Computed values

At the LDA level, Cs2MoOBr5 in I4mm (on the lattice of Cs2MoOCl5) shows a largest atomic spin magnetic moment of 0.886 μB.

At the PBEsol level, MgCd2S3 in I-4m2 shows a min. optical phonon freq. at Γ (imag. as negative) of 49.08 cm^-1, an average κL at room temperature of 9.320 W m⁻¹ K⁻¹, a lattice thermal conductivity κ⊥ (normal to c) at room temperature of 10.20 W m⁻¹ K⁻¹ and a lattice thermal conductivity (κxx + κyy + κzz)/3 at room temperature with one isotope per element of 9.590 W m⁻¹ K⁻¹.

At the PBEsol level, SiGe in #51 shows a calculated bandgap of 0.3 eV. Experimentally, Si0.5Ge0.5 (alloy, amorphous) has an optical gap of 1.43 eV (film, hydrogenated a-Si,Ge:H, about 50 at.% Ge, magnetron sputtered, Tauc plot).

At the r2SCAN-L level, HfNiSi2 in #129 shows a ΔHf of -0.6 eV per atom.

At the PET-MAD-S 1.6+D3(BJ) (machine-learned potential) level, KCuCl2 in #122 (remark: doubtful: it relaxed to a cell whose proportions differ from the given one's by over 8%) shows a min. optical phonon freq. at Γ (imag. as negative) of 55.79 cm^-1.

According to HSE06, TiPt5P in #123 (+0.75% shear strain between [110] and [001]) has a min. optical phonon freq. at Γ (imag. as negative) of 71.17 cm^-1.

According to PBEsol, LiZrIrSn in #216 has a static k value of 28.

According to LDA, Sr2CaSe3 in #164 has a bulk modulus of 52 GPa.